Compound  Space group  Functional  Pt 5d projected DOS at the Fermi level (states/eV per Pt atom)  Pd 4d projected DOS at the Fermi level (states/eV per Pd atom)  Al 3p projected DOS at the Fermi level (states/eV per Al atom)
Pt2PdAl  P4/mbm  r2SCAN  1.09  0.26  0.11